Simulation summary

Crystal; System; Theory; Remark; Result
H/Si(001)-(2×1) surface; reaction GeCl2(g) + H* → GeHCl2* (insertion in a surface bond) at a surface Ge atom next to Si, 2.36 nm² supercell; rev-vdW-DF2//r2SCAN+rVV10; not checked against measurements; "E_act (adsorbed reactants → TS) 1.19 eV; saddle-point energy relative to the reactant asymptote 0.57 eV; barrier ΔE‡ to the back reaction 1.46 eV; overall energy barrier (largest rise from any state to a subsequent one) 1.19 eV"
H-terminated Si(100)-(2×1), one H per surface dimer atom; reaction Si-H* + HfCp2Cl2 → Si-Hf(C5H5)Cl2* + CpH (HfCp2Cl2 = dichlorobis(cyclopentadienyl)hafnium), 1.18 nm² supercell; r2SCAN+rVV10; this method missed its lab check on barriers; "surface reaction barrier starting from the adsorbed state 2.17 eV; ΔE‡ relative to the separated reactants 1.62 eV"
hydroxylated ZrO2(-111) in the monoclinic phase, with 4.5 bridging OH/nm²; "reaction C3H9OSi* + H2 → C3H10OSi + H* at a full inhibitor layer of (dimethylamino)trimethylsilane (bound by SiMe3(NMe2) + H* → SiC3H9* + C2H7N; 3.0 per nm²), 1.33 nm² supercell"; rev-vdW-DF2//r2SCAN+rVV10; "r2SCAN+rVV10 missed its lab check on layers' densities and losses; a higher saddle may lie on the way; a lower path may exist"; "surface reaction barrier starting from the adsorbed state 1.18 eV; ΔE‡ relative to the separated reactants 1.14 eV"
Ru(0001) (clean surface); reaction SiMe2(C2H4CF3)(NMe2) → SiMe2(C2H4CF3)* + NMe2* (SiMe2(C2H4CF3)(NMe2) = (dimethylamino)dimethyl(3,3,3-trifluoropropyl)silane), 1.01 nm² supercell; rev-vdW-DF2//r2SCAN+rVV10; "r2SCAN+rVV10 missed its lab check on barriers; crowded by its periodic images"; "surface reaction barrier starting from the adsorbed state 1.07 eV; ΔE‡ relative to the separated reactants -0.16 eV"
aminated monoclinic HfO2(001) with 3.8 nm⁻² of bridging NH2 and 3.8 nm⁻² of bridging OH; etch step *Hf + *OH + HF(g) + NH3(g) → *Hf-F + H2O(g) + NH3(g) (HF turning OH into H2O, with NH3 as the proton's relay), 1.06 nm² surface cell; HSE06-D3(BJ)//r2SCAN+rVV10; "not checked against measurements; the barrier may be largely the molecule's release from another site; the surface is metastable, as it has a lower form"; "E(TS) − E(adsorbed state) 0.65 eV; saddle-point energy relative to the separated reactants -1.10 eV"
(0001) surface of β-Si3N4 covered by 6.0 NH2 and 6.0 NH per nm²; "reaction N-H* + N-Hf(NEtMe)3* → (N)2Hf(NEtMe)2* + HNEtMe (later ligand exchange; following N-H* + Hf(NEtMe)4 → N-Hf(NEtMe)3* + HNEtMe; the grafted Hf is bonded to one NH and one NH2 of the surface), 1.50 nm² surface cell"; r2SCAN+rVV10; this method missed its lab check on barriers; "forward reaction barrier, Ea,fwd 0.63 eV; Ea,rev (from adsorbed products) 0.65 eV"
Mo(110) (clean surface); reaction Mo(NtBu)2(NMe2)2 → Mo(NtBu)(NMe2)2* + NtBu* (Mo(NtBu)2(NMe2)2 = bis(tert-butylimido)bis(dimethylamido)molybdenum), 1.54 nm² supercell; r2SCAN+rVV10; this method missed its lab check on barriers; "surface reaction barrier starting from the adsorbed state 0.47 eV; ΔE‡ relative to the separated reactants -4.83 eV"
amorphous SiO2 functionalized with Si-CH3 at 4.1 groups per nm²; etch step (*O)2Si(CH3)2 + HF(g) + H2O(g) → (*O)SiF(CH3)2 + *OH + H2O(g) (HF breaking the Si-O back bond, with H2O as the proton's relay), site: Si, initial bonds: O 1.64 Å, O 1.65 Å, C 1.84 Å, C 1.85 Å, bond broken: 1.65 Å, cell area: 1.45 nm²; HSE06-D3(BJ)//r2SCAN+rVV10 with a ωB97M-V cluster correction; "r2SCAN+rVV10 missed its lab check on barriers; a lower adsorbed state, with the proton already passed, may exist; may include the release of crowding strain; one patch of a glass that a learned potential made; one site of one small amorphous model"; E_act (adsorbed reactants → TS) 1.41 eV
(111) surface of germanium with every outermost atom terminated by a single hydrogen atom; etch step (*Ge)3GeH + HF(g) + NH3(g) → (*Ge)3GeF + H2(g) + NH3(g) (HF replacing H, with NH3 as the proton's relay), 1.25 nm² surface cell; r2SCAN+rVV10; this method missed its lab check on barriers; "E_act (adsorbed reactants → TS) 1.22 eV; saddle-point energy relative to the separated-reactant asymptote 0.32 eV; Ea,rev (from adsorbed products) 0.97 eV"
clean Si(001)-2×1 terminated by a monolayer of Ge; "reaction Bi (second layer) + Ge (top layer) → Bi (top layer) + Ge (second layer) (direct exchange between the top two layers; the two bonded atoms swap places directly, with no adatom or vacancy to help), 2.36 nm² surface cell"; r2SCAN+rVV10; not checked against measurements; "forward reaction barrier, Ea,fwd 0.67 eV; ΔE‡_rev 1.83 eV"
4H-SiC(0001) with single-bilayer steps and hydrogen passivation everywhere but the reaction site; "reaction H2O(g) → OH* + H* (dissociative adsorption; OH goes to the Si atom and H to the C atom) at an atom of a step's edge and a top atom bonded to it (bare C and bare Si), 2.62 nm² surface cell"; ωB97M-V//r2SCAN+rVV10; r2SCAN+rVV10 missed its lab check on barriers; "barrier height referenced to the adsorbed state 0.37 eV; ΔETS with reactants at infinite separation as reference -0.96 eV; ΔE‡_rev 3.11 eV"
clean (110) facet of GaAs; etch step HCl(g) → Cl (on 1 Ga) + H (on 1 As) (HCl splitting its H-Cl bond, starting over Ga and As), 1.35 nm² surface cell; r2SCAN+rVV10; "not checked against measurements; a barrierless path may exist; a lower path may exist"; "E_act (adsorbed reactants → TS) 0.37 eV; saddle-point energy relative to the separated-reactant asymptote 0.04 eV; backward activation energy Ea,b 1.34 eV; overall energy barrier (largest rise from any state to a later one) 0.37 eV"